Computed values

## hexagonal AsBa2CSc(11-20) surface [P-6m2], thickness t = 6.3 Å
DFT-PBE results
specific surface energy: 0.3 J m⁻²

## FeTeS [Pmn21], (100) surface, 3.6 Å film
DFT-PBEsol results
remark: doubtful
specific surface energy: 0.9 J m⁻²

## tetragonal Al4CoPtRu2(110) surface [P4/mmm], thickness t = 10.5 Å
DFT-r2SCAN results
remark: doubtful: it includes the strain energy of another functional's geometry
specific surface energy: 2.1 J m⁻²

## trigonal LiSbTe2(11-20) surface [P-3m1], thickness t = 4.3 Å
DFT-PBEsol results
specific surface energy: 0.3 J m⁻²

## tetragonal As2Ru2Sr(100) surface [I4/mmm], thickness t = 6.2 Å
r2SCAN+SOC results
remark: doubtful: it includes the strain energy of another functional's geometry
specific surface energy: 1.5 J m⁻²

## MoAg [P21/m], (010) surface, 10.2 Å film
DFT-PBEsol results
specific surface energy: 2.1 J m⁻²

## Ru2Ir [P-3m1], (0001) surface, 6.6 Å film
WC results
remark: doubtful: it includes the strain energy of another functional's geometry
specific surface energy: 3.0 J m⁻²

## rhombohedral Ag2AlCu2(11-20) surface [R3m], thickness t = 5.6 Å
EAM (force field) results
specific surface energy: 1.3 J m⁻²

## wurtzite CdSe(10-10) surface [P63mc], thickness t = 14.9 Å
DFT-PBEsol results
specific surface energy: 0.3 J m⁻²

## rhombohedral ordered In0.5Al0.5Sb(11-20) surface [R3m], thickness t = 4.5 Å
MS2 results
remark: doubtful: it includes the strain energy of another functional's geometry
specific surface energy: 0.5 J m⁻²

## orthorhombic NiPtSi2(010) surface [Pmc21], thickness t = 17.6 Å
SevenNet-0 (machine-learned potential) results
specific surface energy: 1.6 J m⁻²

## orthorhombic As3B2Ga(110) surface [Cmc21], thickness t = 16.1 Å
DFT-PBEsol results
specific surface energy: 0.9 J m⁻²